DFT results

- CaYPd$_{6}$ [No. 51]: DFT-r2SCAN heat of formation -0.70 eV/atom
- cesium silver antimony bromide double perovskite [No. 225]: r2SCAN+rVV10 magnetization M 0.00 Bohr magnetons per atom
- RhBe(210) [No. 221]: DFT-PBE E$_{surf}$ 2.39 J/m²
- [OV]⁰ point defect in the 3C polytype of SiC at (+2, +2, +2) percent strain: VASP (PBE, k-mesh) zero-phonon line 0.9243 eV, total Huang–Rhys factor S 0.964, permanent dipole moment change Δμ$_{z}$ -1.34 D
- SrAu$_{2}$Ge$_{2}$ [No. 139]: DFT-PBE heat of formation -0.50 eV/atom
- HfZr2 [Cmcm], (001) surface: DFT-r2SCAN E$_{vac}$ − E$_{F}$ 4.30 eV
- KVN$_{2}$ [No. 129]: DFT-r2SCAN heat of formation -0.91 eV/atom
- aluminum orthovanadate (AlVO$_{4}$) [No. 63]: DFT-HSE06 theoretical direct band gap 4.76 eV